Computed values

[SevenNet-0 (machine-learned potential)] Y2Sc4In2CN7 (Cm), close pair: pair association energy (negative favors association) = -0.105 eV
[SevenNet-0+D3(BJ) (machine-learned potential)] Ga8As7S (Cm), two dopants in close proximity: pair association energy (negative favors association) = 0.106 eV
[SevenNet-l3i5+D3(BJ) (machine-learned potential)] Sr8H8Br7Cl (C2/m), mid pair: pair association energy (negative favors association) = -0.003 eV
[GGA-PBE] Sc9Al9S2N16 (P3), two dopants in close proximity: pair association energy (negative favors association) = -1.260 eV
[GGA-PBEsol] ZnAg5Sb2 (zinc silver antimonide) (Cm), mid pair (remark: doubtful): pair association energy (negative favors association) = -0.029 eV